KB3H8 (P21/m) by ωB97X → calculated maximum gap around the Fermi energy 12.22 eV, calculated ε(lowest unoccupied) − ε(highest occupied) 12.22 eV
TaPt2S3Se3 (Cm), sheet, 2 layers by SCAN+rVV10 → mean density of states in a window of roughly ±0.2 eV centred on E$_{F}$ 0.468 states/eV per atom
ScPd$_{4}$Ga$_{2}$Al (R-3m), (10-10) surface, 5.1 Å thin film by rev-vdW-DF2 → mean density of states in a window of roughly ±0.2 eV centred on E$_{F}$ 0.388 states/eV per atom
Hf6N5 (C2/m), neutral Hf interstitial, 33-atom cell, N-rich by PBEsol → formation enthalpy 14.1 eV
NaTl$_{2}$AlF$_{6}$ (Fm-3m), mercury dopant on a thallium site, on 1 of 8 sublattice sites by r2SCAN+D3(BJ) → net spin magnetisation per cell 1 μ_B, maximum spin magnetic moment on a single atom 0.555 μ_B
CdZnSSe (Pm), (010) surface, 6.0 Å film by r²SCAN → electron affinity χ 3.7 eV
PbSi4 (Imm2) by r²SCAN → ΔH$_{f}$ 0.2 eV atom⁻¹
PdCoO$_{2}$ delafossite, tin dopant on a cobalt site, on 1 of 7 sublattice sites by HSE06 → mean density of states in a window of roughly ±0.4 eV centred on E$_{F}$ 0.144 states/eV per atom
SrLaPSe (R3m), neutral lanthanum-on-strontium antisite, 28-site supercell, all Δμ = 0 relative to the elemental phases by WC (remark: doubtful: it includes the strain energy of another functional's geometry) → formation enthalpy -0.3 eV
rock-salt ZrN (Fm-3m), iron dopant on a zirconium site, on 1 of 16 sublattice sites by MACE-MPA-0 (machine-learned potential) → substitution energy 3.5 eV
Ba5GaSi2 (I4/mcm), neutral Ba vacancy (13-fold site), 32-atom cell, from the pure elements by PET-MAD-S 1.6 (machine-learned potential) → formation enthalpy 1.5 eV
Li$_{2}$PdBr$_{6}$ (P-31m), freestanding sheet, layer count 2 by HSE06+D3 → calculated E$_{g}$^dir 2.378 eV
CsScS$_{2}$ (R3m), phosphorus dopant on a sulfur site (site 2 of 2), on 1 of 14 sublattice sites by r²SCAN → substitution energy 3.3 eV
BaPtTeO$_{6}$ (P312), (11-20) surface, 5.3 Å thin film by r2SCAN+rVV10 (remark: doubtful: the cells may differ in a second way, such as a distortion that only some of them made, so their differences needn't come from the stated change) → electron affinity χ 6.0 eV
Zr$_{2}$Ti$_{6}$Si$_{7}$Ge (Cm), neutral silicon vacancy (site 1 of 5), 32 atoms/cell by PBEsol → mean density of states in a window of roughly ±0.4 eV centred on E$_{F}$ 0.528 states/eV per atom
KTaO$_{3}$ (Cmmm), neutral interstitial hydrogen, 30-site supercell, all Δμ = 0 relative to the elemental phases by WC (remark: doubtful: it includes the strain energy of another functional's geometry) → formation enthalpy 0.9 eV
MnCoTe$_{2}$ (P-4m2), freestanding sheet, 1L nanosheet by r2SCAN+rVV10 (remark: doubtful) → near-E$_{F}$ spin polarization 22.50 %
Sc$_{3}$PtGa$_{2}$Al$_{3}$ (P-62m), neutral scandium-on-aluminum antisite, 27-site supercell, all Δμ = 0 relative to the elemental phases by HSE06 (remark: doubtful: it includes the strain energy of another functional's geometry) → formation enthalpy 1.2 eV
Ta2RuNiSn2 (I-42d), (110) surface, 6.4 Å film by MACE-MPA-0 (machine-learned potential) → surface energy 1.6 J/m²
Mn$_{2}$Ga (Fmmm) by HSE06 → mean density of states in a window of roughly ±0.4 eV centred on E$_{F}$ 0.276 states/eV per atom, near-E$_{F}$ spin polarization 5.33 %, maximum spin magnetic moment on a single atom 4.137 μ_B
K$_{2}$TlSbCl$_{6}$ (R3), neutral chlorine vacancy (site 1 of 2), 30-site supercell, all Δμ = 0 relative to the elemental phases by PET-OMat-S+D3(BJ) (machine-learned potential) → formation enthalpy 3.1 eV
Sr2CaPd3Sb4 (P-4m2), neutral Sb vacancy (site 1 of 3), 30-atom cell, from the pure elements by LDA (remark: doubtful: it includes the strain energy of another functional's geometry) → formation enthalpy 1.7 eV
IrCo$_{5}$Ni (I4mm) by PBEsol → ΔH$_{f}$ 0.1 eV atom⁻¹
Nb$_{2}$FeGa$_{3}$ (P6$_{3}$/mmc) by r²SCAN → mean density of states in a window of roughly ±0.4 eV centred on E$_{F}$ 0.441 states/eV per atom, near-E$_{F}$ spin polarization -24.09 %, maximum spin magnetic moment on a single atom 2.067 μ_B